First-principles data

Within r2SCAN+rVV10, monoclinic (P21/c) HfO2 with Ti on 6.25% of the cation sites (clamped to the polar phase's (001) plane at +3% biaxial strain, in its own lowest orientation, one quasi-random Hf30Ti2O64 cell) is found to have a mean Born effective charge of Ti of 5.05 e, a mean Born effective charge of Hf of 5.15 e and a mean Born effective charge of O of -2.57 e.